DFT results

C14 TiCr2 / DFT (r2SCAN) / modulus of rigidity (G): 74 GPa / modulus of elasticity: 198 GPa